formula  system  functional  remark  lg θeq for molecular adsorption at 250 °C, with no reactions considered
amorphous SiO₂ surface with an OH density of 4.1 nm⁻²  bis(ethylcyclopentadienyl)ruthenium adsorbed on a full inhibitor layer of bis(dimethylamino)dimethylsilane (bound by SiMe2(NMe2)2 + H* → SiC4H12N* + C2H7N; 2.1 per nm²), less one molecule per cell,, 1.45 nm² periodic slab, gas held at 10 Pa  transition-state theory on r2SCAN+rVV10  not checked against measurements; one patch of a glass that a learned potential made; the reference layer relaxed to a lower form; the slab has a lower form; with estimated vibrations  -5.8